formula, space group, case, theory, remark, result, experimental value
BaSi (barium monosilicide), Cmcm, -, optB88-vdW, -, DOS within ~0.2 eV of E_F 0.339 states/eV per atom, -
InPd, P-6m2, on the lattice of LiPd, GGA-PBEsol, -, DOS within ~0.2 eV of E_F 0.238 states/eV per atom; average band velocity magnitude at E_F 10.27 10⁵ m/s; direction-averaged Drude plasma frequency 7.470 eV; Drude plasma frequency for light polarized in the basal plane 6.374 eV; c-axis Drude plasma frequency 9.281 eV; direction-averaged ρλ 10.36 10⁻¹⁶ Ω m², -
Pd (palladium), -, +2.25% biaxial strain in the (001) plane, GGA-PBEsol, -, DOS within ~0.2 eV of E_F 2.088 states/eV per atom; average band velocity magnitude at E_F 3.024 10⁵ m/s; direction-averaged Drude plasma frequency 7.506 eV; Drude plasma frequency for light polarized in the basal plane 7.521 eV; c-axis Drude plasma frequency 7.475 eV; direction-averaged ρλ 4.080 10⁻¹⁶ Ω m², "unstrained Pd (Fm-3m): plasma energy = 6.5 eV (crystalline, Drude fit), plasma energy = 6.5 eV (crystalline, Drude range up to 0.16 eV, damping 0.16 eV, optical)"
L12 MgAg₃, Pm3̄m, -2.4% biaxial strain in the (001) plane, GGA-PBE, -, DOS within ~0.2 eV of E_F 0.282 states/eV per atom; average band velocity magnitude at E_F 11.97 10⁵ m/s; mean in-plane normal stress in the tension-positive convention -1.637 GPa, -
VWC, I-4m2, -, r²SCAN, -, DOS within ~0.2 eV of E_F 0.660 states/eV per atom; direction-averaged Drude plasma frequency 3.935 eV; Drude plasma frequency for light polarized in the basal plane 4.572 eV; c-axis Drude plasma frequency 2.158 eV; direction-averaged ρλ 10.84 10⁻¹⁶ Ω m²; basal-plane ρλ 8.174 10⁻¹⁶ Ω m², -
Ru₂RhPt, I4/mmm, -, r²SCAN, -, DOS within ~0.2 eV of E_F 1.182 states/eV per atom; average band velocity magnitude at E_F 5.067 10⁵ m/s; polycrystalline shear modulus in the Voigt-Reuss-Hill approximation 183.2 GPa; isotropic Young's modulus in the Voigt–Reuss–Hill (VRH) scheme 458.8 GPa; elastic stiffness coefficient c11 504.9 GPa; elastic stiffness coefficient c12 209.6 GPa, -
HfMoN₂, P6̄m2, on the lattice of HfNbN2, PW91, -, DOS within ~0.2 eV of E_F 0.635 states/eV per atom; average band velocity magnitude at E_F 2.912 10⁵ m/s, -
hcp elemental lithium, -, -, GGA-PBEsol, -, DOS within ~0.2 eV of E_F 0.489 states/eV per atom; average band velocity magnitude at E_F 7.598 10⁵ m/s; polycrystalline shear modulus in the Voigt-Reuss-Hill approximation 4.49 GPa; isotropic Young's modulus in the Voigt–Reuss–Hill (VRH) scheme 12.14 GPa; elastic stiffness coefficient c11 19.85 GPa; elastic stiffness coefficient c12 15.15 GPa, "Li (bcc, Im-3m): Young's modulus = 11.47 GPa (83 K); Li (β (bcc, A2), Im-3m): shear modulus = 4.2 GPa"
hcp elemental rubidium, P6₃/mmc, -, PBEsol+D3(BJ), -, DOS within ~0.2 eV of E_F 0.874 states/eV per atom; E − E_bcc 4.58 meV/atom, -
InGaP₂, R3̄m, -, GGA-PBEsol, -, DOS within ~0.2 eV of E_F 0.535 states/eV per atom; average band velocity magnitude at E_F 7.067 10⁵ m/s; direction-averaged Drude plasma frequency 7.032 eV; Drude plasma frequency for light polarized in the basal plane 6.991 eV; c-axis Drude plasma frequency 7.114 eV; direction-averaged ρλ 8.758 10⁻¹⁶ Ω m², -
WC-type molybdenum monophosphide, -, -, WC, -, DOS within ~0.2 eV of E_F 0.391 states/eV per atom; average band velocity magnitude at E_F 6.199 10⁵ m/s, -
Ba₂N (dibarium nitride), R3̄m, +1.2% biaxial strain in the (0001) plane, r²SCAN, -, DOS within ~0.2 eV of E_F 0.491 states/eV per atom; average band velocity magnitude at E_F 3.279 10⁵ m/s; direction-averaged Drude plasma frequency 2.106 eV; Drude plasma frequency for light polarized in the basal plane 2.563 eV; c-axis Drude plasma frequency 0.411 eV; direction-averaged ρλ 42.21 10⁻¹⁶ Ω m², -
hcp Zn, P63/mmc, -, r²SCAN, doubtful, DOS within ~0.2 eV of E_F 0.173 states/eV per atom, -
AuIn₂, Fm3̄m, -0.8% biaxial strain in the (001) plane, GGA-PBEsol, -, DOS within ~0.2 eV of E_F 0.342 states/eV per atom; average band velocity magnitude at E_F 11.54 10⁵ m/s; direction-averaged Drude plasma frequency 7.358 eV; Drude plasma frequency for light polarized in the basal plane 7.272 eV; c-axis Drude plasma frequency 7.526 eV; direction-averaged ρλ 11.15 10⁻¹⁶ Ω m², -
AsAlNP, Pmm2, -, GGA-PBEsol, -, DOS within ~0.2 eV of E_F 0.201 states/eV per atom; average band velocity magnitude at E_F 6.209 10⁵ m/s; direction-averaged Drude plasma frequency 3.965 eV; direction-averaged ρλ 22.05 10⁻¹⁶ Ω m², -
CuZnN, F4̄3m, -, DFT-LDA, -, DOS within ~0.2 eV of E_F 0.139 states/eV per atom, -
TaNbN, P3m1, -, AM05, -, DOS within ~0.2 eV of E_F 0.385 states/eV per atom; average band velocity magnitude at E_F 6.400 10⁵ m/s, -
Ti₂AlN, P6₃/mmc, +1% biaxial strain in the (0001) plane, DFT-LDA, -, DOS within ~0.2 eV of E_F 0.472 states/eV per atom; strain energy 2.701 meV/atom; mean in-plane normal stress in the tension-positive convention 3.469 GPa, -
LaAgAl2, P4/nmm, -, optB88-vdW, -, DOS within ~0.2 eV of E_F 0.450 states/eV per atom, -
CaSn2Sb2, P-3m1, on the lattice of CaZn2Sb2, r²SCAN, -, DOS within ~0.2 eV of E_F 0.472 states/eV per atom; direction-averaged Drude plasma frequency 4.449 eV; Drude plasma frequency for light polarized in the basal plane 3.945 eV; c-axis Drude plasma frequency 5.316 eV; direction-averaged ρλ 17.82 10⁻¹⁶ Ω m²; basal-plane ρλ 21.71 10⁻¹⁶ Ω m², -
AgSn₂, Fm3̄m, -, r²SCAN, doubtful, DOS within ~0.2 eV of E_F 0.503 states/eV per atom; average band velocity magnitude at E_F 10.72 10⁵ m/s, -
Li₂AuIn, F4̄3m, -, GGA-PBEsol, -, DOS within ~0.2 eV of E_F 0.303 states/eV per atom; average band velocity magnitude at E_F 10.64 10⁵ m/s; polycrystalline shear modulus in the Voigt-Reuss-Hill approximation 22.49 GPa; isotropic Young's modulus in the Voigt–Reuss–Hill (VRH) scheme 60.34 GPa; elastic stiffness coefficient c11 73.55 GPa; elastic stiffness coefficient c12 58.18 GPa, -
C15 TaV2, Fd-3m, at 6 GPa, GGA-PBE, -, DOS within ~0.2 eV of E_F 1.324 states/eV per atom, -
NiAs-type PtSn, P63/mmc, at 6 GPa, LAK, -, DOS within ~0.2 eV of E_F 0.331 states/eV per atom; average band velocity magnitude at E_F 10.56 10⁵ m/s, -
Ta₂Mo₃, R3̄m, -, PBE+SOC, -, DOS within ~0.2 eV of E_F 0.490 states/eV per atom, -
L12 YIn₃, -, -, DFT-LDA, -, DOS within ~0.2 eV of E_F 0.431 states/eV per atom; average band velocity magnitude at E_F 7.274 10⁵ m/s, -
ZrTe, P-6m2, -, r²SCAN, doubtful, DOS within ~0.2 eV of E_F 0.128 states/eV per atom, -
C54 titanium disilicide, Fddd, -1% biaxial strain in the (001) plane, r²SCAN, -, DOS within ~0.2 eV of E_F 0.341 states/eV per atom; direction-averaged Drude plasma frequency 5.368 eV; direction-averaged ρλ 12.02 10⁻¹⁶ Ω m²; strain energy 3.159 meV/atom; mean in-plane normal stress in the tension-positive convention -3.683 GPa, unstrained TiSi2 (Fddd): plasma energy = 4.2 eV (optical)
breithauptite (nickel monoantimonide), P6₃/mmc, at 5 GPa, WC, -, DOS within ~0.2 eV of E_F 0.480 states/eV per atom, -
rock-salt TiB, Fm-3m, -, GGA-PBEsol, -, DOS within ~0.2 eV of E_F 0.595 states/eV per atom; average band velocity magnitude at E_F 5.776 10⁵ m/s; polycrystalline shear modulus in the Voigt-Reuss-Hill approximation 83.74 GPa; isotropic Young's modulus in the Voigt–Reuss–Hill (VRH) scheme 218.2 GPa; elastic stiffness coefficient c11 442.6 GPa; elastic stiffness coefficient c12 55.18 GPa, TiB (phase not stated): Young's modulus = 371 GPa (reinforcing phase in titanium alloy)
NiSe (nickel monoselenide), P6₃/mmc, on the lattice of NiS, r²SCAN, -, DOS within ~0.2 eV of E_F 0.521 states/eV per atom; polycrystalline shear modulus in the Voigt-Reuss-Hill approximation 38.80 GPa; isotropic Young's modulus in the Voigt–Reuss–Hill (VRH) scheme 110.3 GPa; elastic stiffness coefficient c11 297.2 GPa; elastic stiffness coefficient c12 236.6 GPa; elastic stiffness coefficient c13 202.3 GPa, -
B2 WMo, Pm3̄m, -, r²SCAN, -, DOS within ~0.2 eV of E_F 0.467 states/eV per atom; average band velocity magnitude at E_F 6.577 10⁵ m/s; direction-averaged Drude plasma frequency 7.352 eV; direction-averaged ρλ 7.513 10⁻¹⁶ Ω m², -